compound & system & method & remark & Si-Cl distance at the transition state (a bond that the reaction forms) [Å] & Si-Cl distance at the transition state (a bond that the reaction breaks) [Å] & Si-Si distance at the transition state (a bond that the reaction breaks) [Å] & lower bound on the transition state's imaginary frequency [cm-1] \\
\hline
Cl-terminated Si(100)-(2×1), one Cl per dimer atom & etch step (*Si)SiCl3 + *Si-Cl → *Si-*Si + SiCl4(g), where the two that stay were already bonded before the step (SiCl4 leaving, with a neighbour's Cl; once the site has reacted with 2 HCl), 1.18 nm² cell & r2SCAN+rVV10 & includes the strain of a crowded layer & 2.33 & 2.22 & 3.61 & 135 \\